First-principles data

tetragonal Pb₃SnSe₃Te(110) surface (P4mm), thickness t = 9.4 Å; r²SCAN; ionization energy 4.2 eV